Computed values

We ran r2SCAN on Ru self-diffusion along the Σ13 (31-40)[0001] symmetric tilt grain boundary in hcp Ru (remark: this method missed its lab check; may depend on the cell's width) and found that its migration energy of the Ru self-interstitial atom (SIA) in the [5-720] direction is 0.92 eV.